Computed values

Compound  Case  Functional  Remark  Harmonic wavenumber of the band's lowest mode [cm-1]  Harmonic wavenumber of the band's highest mode [cm-1]  Harmonic wavenumber (as seen by a field normal to the surface) [cm-1]  Harmonic wavenumber (as seen by a field parallel to the surface) [cm-1]
α-cristobalite SiO2(101) with a single-silanol density of 4.9 nm⁻²  band of the Si-O stretch of OH bonded to Hf and Si (mixed with the torsion of OH bonded to Si; 2 modes per cell) at the reacting site before the step Hf-O-H* + SiH(NMe2)3 → Hf-O-SiH(NMe2)2* + HNMe2 (earlier: HfCl4 binds at O-H and loses Cl as HCl, then H2O replaces the grafted group's Cl with OH, releasing HCl (three times)), 1.6 nm² cell  r2SCAN+rVV10  such values missed their lab check in r2SCAN+rVV10  839  857  856  841